CuSnO2 (No. 99) by r²SCAN+rVV10 (remark: doubtful: it includes the strain energy of another functional's geometry) => E_form -0.99 eV/atom